Formula  Space group  System  Theory  Remark  Result
Ge transport along the (11-22)/[1-100] symmetric tilt grain boundary in hexagonal close-packed Ru  -  -  DFT (PBEsol)  the same calculation in r2SCAN missed its lab check  segregation energy from its most stable site in bulk Ru (negative if bound) -0.38 eV
sinoite (Si2N2O)  -  carbon–phosphorus complex (CN–PSi), charge -1, spin 1/2, about C1 symmetry, nucleus: O with 2 Si at 1.60 to 1.62 Å, 3.87 Å from the atom with the most spin  hybrid DFT (HSE06)  this charge is never the stable one  net p spin on the atom (in its PAW sphere) 0.002 electrons
amorphous indium gallium oxide with an atomic In:Ga ratio of 2:1  -  O atom (bonded to 4 In; 3.87 Å from the defect) at an O vacancy (charge 0; the missing O was bonded to 2 In and 1 Ga; nearest metals In at 1.6 Å, Ga at 1.7 Å, In at 2.6 Å, In at 3.3 Å and In at 3.6 Å)  LAK on r2SCAN geometries  such values missed their lab check; a learned potential made the glass  quadrupole coupling C_Q of ¹⁷O -1.87 MHz
Si  -  aluminum–chromium complex (Al_Si–Cr_i), ground-state structure at each charge state q  DFT (r2SCAN)  -  relaxation volume (charge +1, Fermi level at the valence band top) 11.3 Å³; relaxation volume (charge +1, Fermi level at the conduction band bottom) 8.4 Å³; slope of the formation energy with tensile biaxial strain in the (001) plane (charge +1, Fermi level at the valence band top, minimum over orientations) -104 meV/%; slope of the formation energy with tensile biaxial strain in the (001) plane (charge +1, Fermi level at the valence band top, maximum over orientations) -50 meV/%; slope of the formation energy with tensile strain under uniaxial stress along [110] (charge +1, Fermi level at the valence band top, minimum over orientations) -61 meV/%; slope of the formation energy with tensile strain under uniaxial stress along [110] (charge +1, Fermi level at the valence band top, maximum over orientations) -2 meV/%
amorphous indium zinc oxide with an atomic In:Zn ratio of 1:5  -  Zn atom (bonded to 4 O at 1.88 to 2.03 Å), defect-free, melt-quenched sample 3  DFT (r2SCAN)  such values missed their lab check; a learned potential made the glass  quadrupole coupling C_Q of ⁶⁷Zn 33.9 MHz; field-gradient asymmetry η 0.43
amorphous In-Ga-Zn-O (In:Ga:Zn = 5:1:3)  -  In atom (bonded to 6 O; 3.01 Å from the defect) at an O vacancy with one H 2.5 Å away (charge -1; as H on metal; the missing O was bonded to 3 In and 1 Zn; the metals nearest to the vacant site are In at 1.6 Å, In at 1.8 Å, Zn at 2.7 Å, In at 2.7 Å and In at 3.3 Å)  HSE06 on r2SCAN geometries  such values missed their lab check, which had only other elements; a learned potential made the glass; metals trap two of the electrons, and in HSE06 such forms are almost never as stable as charge +1  quadrupole coupling C_Q of ¹¹⁵In -257 MHz
HfO2 in the tetragonal P42/nmc structure with Sc replacing 12.5% of the cations, charge-balanced by vacancies on 3.12% of the O sites  -  in-plane lattice fixed to the polar phase's (111) plane at -2% biaxial strain, most stable orientation of this phase, one Hf28Sc4O62 special quasirandom structure  HSE06 on r2SCAN+rVV10 geometries  not checked against measurements; the tetragonal cell is distorted, and is tetragonal only on average  highest filled level relative to the polar Pca21 film's (aligned at the anions) -0.05 eV; lowest empty level relative to the polar Pca21 film's (aligned at the anions) 0.38 eV
amorphous Ga-Zn oxide (Ga:Zn = 5:1)  -  Ga atom (bonded to 4 O; 3.91 Å from the defect) at an O vacancy holding one H (charge -1; as H on metal; the missing O was bonded to 3 Ga and 1 Zn; nearest metals Ga at 1.6 Å, Ga at 1.7 Å, Ga at 2.3 Å, Zn at 2.6 Å and Ga at 3.4 Å)  DFT (r2SCAN)  such values missed their lab check; a learned potential made the glass; metals trap two of the electrons  quadrupole coupling C_Q of ⁷¹Ga -19.4 MHz; field-gradient asymmetry η 0.25
monoclinic HfO2  -  magnesium–vacancy complex (MgHf–VO), O site, CN = 4 (Hf), d_avg = 2.20 Å, M = 1 μB (q = -1), 0 μB (q = -2), metastable at q = -1  DFT (r2SCAN)  such energies were too low in their lab check  vertical emission energy if radiative (electron capture at charge -1) 0.09 eV; vertical photoionization energy (electron release from charge -2) 1.96 eV
the gas-phase ion-pair formation e⁻ + AsMe2(NEt2) → AsMe(NEt2)⁺ + CH3⁻ + e⁻  -  -  B2GP-PLYP-D3(BJ)//ωB97X-D3(BJ)  not checked against measurements  thermochemical threshold energy at 0 K 8.67 eV
zinc-blende SiGe  F-43m  interstitial vanadium (V, which isn't a vacancy), an ordered alloy, charge +2, spin 3/2, about Td symmetry, nucleus: Ge with 4 Si at 2.39 to 2.40 Å, 4.91 Å from the atom with the most spin, mean of 4 alike  DD-PBE0 on HSE06 geometries  the isotropic part lacks core polarization  isotropic ⁷³Ge hyperfine coupling a -3.47 MHz; axial ⁷³Ge hyperfine coupling b (A∥ = a + 2b) -0.44 MHz
clean c-TaN(100) with a distorted structure  -  N atom (bonded to 2 C and Zr, and to Ta of the surface; N-C 1.47 Å, N-Zr 2.19 Å, N-surface Ta 2.31 Å) of intact adsorbed ZrCp(NMe2)3, adsorbed at a surface density of 0.65 × 10¹⁴ per cm²  RPBE ΔSCF on r2SCAN+rVV10 geometries  not checked against measurements; the thin slab distorts; the surface is metastable, as it has a lower form; the slab is probably too thin, so it may be 0.4 eV off  core-level N 1s binding-energy shift (relative to N bonded to 2 C and Zr in gaseous ZrCp(NMe2)3, a mean over 3 such atoms, after adding the adsorbate-free surface's work function) 0.03 eV
amorphous In-Ga oxide (In:Ga = 1:2)  -  O atom (bonded to 2 In and 2 Ga; 2.81 Å from the defect) at an O vacancy (charge 0; the missing O was bonded to 2 In and 1 Ga; nearest metals Ga at 1.5 Å, In at 1.8 Å, In at 2.3 Å, Ga at 3.4 Å and Ga at 3.4 Å)  HSE06 on r2SCAN geometries  such values missed their lab check; a learned potential made the glass  quadrupole coupling C_Q of ¹⁷O 5.51 MHz
Ru substituting for Al at the coincidence interface of Al3Sc(111) with N-terminated TiN(111)  -  one solute per 0.87 nm² of interface, lattice-matched at 1:4 surface cells with a 0° twist, mismatch strain of -3.4% and -3.4% taken up by TiN  RPBE  the same calculation in r2SCAN missed its lab check; an idealized interface, with no sites tried inside the TiN; the conductor would break within itself first  Rice-Wang change in the work of separation per solute atom (negative if embrittling) (solute on the Al3Sc fracture surface) 0.57 eV
GaN  -  cadmium substitutional on gallium (CdGa), charge 0, spin 1/2, about Cs symmetry, nucleus: Ga with 4 N at 1.91 to 1.95 Å, 4.77 Å from the atom with the most spin, mean of 2 alike  PBEsol on HSE06 geometries  -  quadrupole coupling eQVzz/h of ⁶⁹Ga -8.76 MHz; net spin on the atom (in its Voronoi cell) 0.001 electrons
aqueous [Pt(C2H3O2)(OH)3(H2O)2] complex  -  octahedral, singlet, ligand bound by 1 carboxyl O; ligand, in any protonation state: acetate  B3LYP-D4/C-PCM with no outer waters  -  highest harmonic wavenumber 3759 cm-1
H-Ge(111) surface with each top Ge atom singly terminated  -  etch step (*Ge)2Ge(OH)2 + H2O(g) + NH3(g) → (*Ge)Ge(OH)3 + *GeH + NH3(g) (H2O breaking the Ge-Ge back bond, with NH3 as the proton's relay; once the site has reacted with 1 H2O), periodic slab with a lateral area of 1.25 nm²  r2SCAN+rVV10  -  zero-point correction to the co-adsorption energy of both molecules before reaction 0.17 eV; zero-point correction to the reaction energy (from the separated reactants to the separated products) -0.01 eV
gas-phase dissociation V(SMe)4 → V(SMe)3 + SMe  -  -  B2GP-PLYP-D3(BJ)//ωB97X-D3(BJ)  not checked against measurements  bond dissociation energy at 0 K 3.20 eV
monoclinic ZrO2  -  silicon–strontium complex (SiZr–SrZr), defect charge of -2  DFT (r2SCAN)  such values missed their lab check  initial-state O 1s binding-energy shift from the perfect crystal (one atom 3.1 Å from the defect's centre) -0.87 eV; initial-state O 1s binding-energy shift from the perfect crystal (one atom 3.2 Å from the defect's centre) -0.71 eV; initial-state O 1s binding-energy shift from the perfect crystal (one atom 3.4 Å from the defect's centre) -0.74 eV; initial-state O 1s binding-energy shift from the perfect crystal (one atom 3.5 Å from the defect's centre) 0.30 eV; initial-state O 1s binding-energy shift from the perfect crystal (one atom 4.0 Å from the defect's centre) -0.62 eV; initial-state O 1s binding-energy shift from the perfect crystal (one atom 4.1 Å from the defect's centre) -0.81 eV
reaction H2* → 2 H* on Si-terminated PtSi(011) (axes b < a < c) precovered with 12.7 Pt per nm²  -  simulation cell of 1.58 nm² in the surface plane  r2SCAN+rVV10//rev-vdW-DF2  the same calculation in rev-vdW-DF2 missed its lab check on clean surfaces' barriers; the surface itself rearranges; the layer rearranges into a lower form than its reference; it may split as it lands; the layer has a lower arrangement that the search missed; counts from the reactant's rearranged layer; the layer is metastable  activation barrier from the adsorbed reactant 0.00 eV
MoBr4* + Si* → MoBr3* + SiBr* at the Si-terminated (110) facet of Mo3Si with 17.7 Si per nm² already preadsorbed  -  simulation cell of 1.35 nm² in the surface plane  rev-vdW-DF2  this method missed its lab check on clean surfaces' barriers; the surface itself rearranges; the barrier may be too high, as the path starts above the reactants' lowest state; the search may have missed a lower arrangement of the layer; a lower path, on which other bonds change too, may exist; the barrier may be too low, as DFT didn't follow the whole path; DFT didn't follow the whole path  activation barrier from the separately adsorbed reactants 1.09 eV
second transition state in the aqueous cleavage of the Ge-Ge bond of Ge(GeH3)3-GeH3 (a cluster model of germanium) by F⁻ with NH4⁺  -  3 further explicit waters, etchant at 1 mol/L, its parts already together, direct path with no adduct; at this point: H transfer  ωB97M-V/SMD//B3LYP-D4  -  Ge-Ge Wiberg bond order (bond to the leaving group) 0.04; intrinsic atomic orbital charge on the central Ge 0.44 e; intrinsic atomic orbital charge on the leaving Ge -0.02 e
hydroxylated wz-ZnO(0001) (5.6 μ-OH nm⁻²)  -  surface O atom (bonded to H and Zn, and to Zn of the adsorbate; donating an H bond to O; 0.7 Å above the adsorbate-free surface's top heavy atom) beside the adsorbed product of the step O-ZnMe* + H2O → O-Zn(OH)* + CH4 (earlier: ZnMe2 binds at O-H and loses Me as CH4), adsorbed at a surface density of 0.92 × 10¹⁴ per cm²  HSE06 ΔSCF on r2SCAN+rVV10 geometries  its lab check passed, but had no case like this; the slab has an unscreened polarization field; the slab's own field lowers the top's lines by roughly 0.2 eV against the substrate's; the product may have lower forms  core-level O 1s binding energy (from the vacuum level of the adsorbate-free surface, calibrated to one measured line) 534.54 eV; core-level O 1s binding-energy shift (relative to the substrate's own line) 1.42 eV
CH4/β-Si3N4(0001) with 6.0 nm⁻² Si–H and 6.0 nm⁻² NH  -  molecularly adsorbed at 0.67 per nm²  r2SCAN+rVV10  -  shortest nonbonded distance from adsorbate H to surface H 2.16 Å; largest change in C-H bond length on adsorption 0.002 Å
V adatom on a free-standing 1T-HfSe2 monolayer containing a single top-layer Se vacancy  -  -  RPBE on r2SCAN+rVV10 geometries  not checked against measurements; may not be converged  barrier to pass through the sheet from where it lands (from above) 1.48 eV; barrier to pass through the sheet from where it lands (from below) 1.90 eV
4H-SiC  -  boron–chlorine complex (BSi–ClC), 4H polytype, charge +1, spin 1/2, on the hexagonal site of C and the quasi-cubic site of Si, about C1 symmetry, nucleus: C with 4 Si at 1.88 to 1.90 Å, 4.4 Å from the atom with the most spin  PBEsol on HSE06 geometries  -  isotropic ¹³C hyperfine coupling a 22.4 MHz; axial ¹³C hyperfine coupling b (A∥ = a + 2b) 1.35 MHz; net spin on the atom (in its Voronoi cell) 0.015 electrons
gas-phase ligand exchange Ru(CH3)Cp(CO)2 + GeH4 → RuHCp(CO)2 + GeH3CH3  -  -  PBE0-D3(BJ)//ωB97X-D3(BJ)  not checked against measurements  reaction enthalpy at 298 K -56.7 kJ/mol
precursor complex in the gas-phase ligand metathesis of YCl3 with Zn(C2H5)2 giving Y(C2H5)Cl2 and Zn(C2H5)Cl  -  in the singlet electronic state  ωB97M-V//ωB97X-D3(BJ)  not checked against measurements  enthalpy at 298 K relative to the separated reactants -109.4 kJ/mol
polar o-phase (Pca21) ZrO2 (001) film with 6 layers of metal ions and vacuum on both sides  -  c polar, 53 Å² 1×2 cell, 2 × (OH⁻ on the P+ surface, H⁺ on the P− surface), 1 Ba replacing Zr in the outermost cation layer at P+, 1 oxygen vacancy per cell  r2SCAN on r2SCAN+rVV10 geometries  not checked against measurements; includes a lasting rearrangement of the host  solution energy (taking up rock-salt BaO and giving off monoclinic ZrO2) -1.776 eV per Ba
shorted Hf0.5Zr0.5O2-based FeCAP (Pca21 phase, (111) orientation) with Ir(111) electrodes  -  6 cation planes thick, ordered alloy, fcc Ir strained to fit the film, abrupt single-domain model, polarization counted from cubic fluorite, with 1/2 H added for each outermost cation at its top interface, polarized toward the top interface  LDA on r2SCAN+rVV10 geometries  the same calculation in HSE06 missed its lab check  electron barrier (interface that the polarization points away from) 1.75 eV; electron barrier (interface that the polarization points toward) 1.66 eV; hole barrier (interface that the polarization points away from) 2.23 eV; hole barrier (interface that the polarization points toward) 2.32 eV
substrate-free Hf0.5Zr0.5O2 film 5 cation layers thick, cut parallel to the (-111) plane of the monoclinic P21/c crystal  -  Hf/Zr/Hf/Zr plane sequence, 4 O replaced per side per 44 Å² cell, with 2 F for every O removed  one-shot HSE06 on r2SCAN+rVV10 orbitals and geometries  not checked against measurements  change in ionisation energy from the bare film (from the bulk band edge, mean of both faces) 2.38 eV
O vacancy near the a-Al2O3/ZnO(11-20) interface  -  3.8 Å into the ZnO from interface 1, total charge +2, reaction: H in the O vacancy + H on a nearby anion → the vacancy + H2  DFT (r2SCAN)  one path at one site in one model; not checked against measurements  forward barrier 2.09 eV; reverse barrier 0.54 eV; reaction energy (final less initial state) 1.55 eV